First-principles data

Within r2SCAN, Ca₄CuSe₅ (calcium copper selenide) (Immm) is found to have a mass density of 4.192 g/cm^3, an average nearest-neighbour interatomic distance of 2.841 angstrom, an a-axis lattice constant of 4.084 angstrom, a lattice constant b of 5.849 angstrom, a c-axis length of 20.52 angstrom and an average bond length from Ca to its 6 closest atoms of 2.941 angstrom.
The (100) face of Rb₂CdF₂Cl₂ (I4/mmm) (11.4 Å thick film) was studied in HISS, where its E_vac − E_CBM equals 1.74 eV.
Pd₃Ni₇ intermetallic (C2/m) was studied in HSE06 (remark: doubtful: the cells may be in different spin or electronic states, so their differences needn't come from the stated change), where its magnetic moment equals 0.71 Bohr magnetons per atom.
Within HSE06, Mg₂SiGeP₂As₂ (C2) is found to have a mass density of 3.318 g/cm^3, an average nearest-neighbour interatomic distance of 2.364 angstrom, an a-axis lattice constant of 8.233 angstrom, a lattice constant b of 10.64 angstrom, a c-axis length of 5.790 angstrom and a ∠(a, c) of the conventional cell of 134.5 degrees.
Li₄Be₂SnGe (lithium beryllium tin germanide) (P4̄m2) was studied in LDA, where its excess enthalpy over a mechanical mixture of F4̄3m Li₂BeSn and F4̄3m Li₂BeGe equals 10.56 meV/atom.
A neutral H interstitial in BaNi4Ga6 (P-6m2) (33-atom cell) was studied in r2SCAN, where its max. displacement of host atoms equals 0.323 angstrom.
The (100) surface of UBC (Cmcm) (7.2 Å film) was studied in r2SCAN+SOC (remark: doubtful: it includes the strain energy of another functional's geometry), where its γ_surf equals 2.85 J/m².
C15 LaPt₂ (Fd3̄m) was studied in HSE06, where its density of states N(E) averaged over approximately E_F ± 0.4 eV equals 0.361 states/eV per atom.
A neutral N interstitial in CrAl7 (Fm-3m) (32-atom cell, Al-rich) was studied in PBEsol, where its defect formation enthalpy ΔH_f equals -0.82 eV.
Fe-site Cu (Cu_Fe) (site 3 of 4) in Mg₃NbFe₈ intermetallic (Cm) (1 out of 24) was studied in HSE06, where its density of states N(E) averaged over approximately E_F ± 0.4 eV equals 0.435 states/eV per atom, its spin polarization around the Fermi energy equals -14.50 %, its total magnetization of the cell equals 58.35 Bohr magnetons and its maximum site-projected spin moment equals 3.151 Bohr magnetons.
Within SevenNet-l3i5 (machine-learned potential), a neutral vacant Mg site (Va_Mg) (next to 4 Ca and 4 La) in Ca₃Mg₄La intermetallic (P4/mmm) (32-atom supercell, referenced to the pure elements) is found to have a defect formation enthalpy ΔH_f of 0.60 eV.
Zn-site Al (Al_Zn) (site 5 of 7) in ordered Cd₀.₁₂₅Zn₀.₈₇₅Te (P3m1) (1 out of 21) was studied in LDA (remark: doubtful: it includes the strain energy of another functional's geometry), where its substitutional energy equals 1.13 eV.
ordered Hf₀.₅Ti₀.₅N (C2/m) was studied in optB86b-vdW (remark: doubtful: it includes the strain energy of another functional's geometry), where its enthalpy of formation equals -1.95 eV atom⁻¹.
Within HSE06, a neutral vacant La site (Va_La) in LaLuAl₂O₆ (lanthanum lutetium aluminum oxide) (Imm2) (40-atom host supercell) is found to have a calculated widest gap in the density of states around E_F of 4.545 eV, a calculated E_gap (HOMO-LUMO) of 0.266 eV, a total magnetization of the cell of 3 Bohr magnetons and a maximum site-projected spin moment of 0.686 Bohr magnetons.
An In substitutional (In_Ag) in hexagonal close-packed Ag (1 out of 36) was studied in PBEsol (remark: doubtful), where its density of states N(E) averaged over approximately E_F ± 0.4 eV equals 0.254 states/eV per atom.
Ir-site Ag (Ag_Ir) (8-fold site) in Ti₂FeIr₂PdAl₂ (P4̄m2) (1 out of 8) was studied in PBEsol, where its density of states N(E) averaged over approximately E_F ± 0.4 eV equals 0.545 states/eV per atom, its spin polarization around the Fermi energy equals 16.87 %, its total magnetization of the cell equals 1.129 Bohr magnetons and its maximum site-projected spin moment equals 0.449 Bohr magnetons.